## WTaGeSi3 (Cm, No. 8)
r²SCAN results
mean Ta–neighbor distance (10 nearest neighbors): 2.694 Å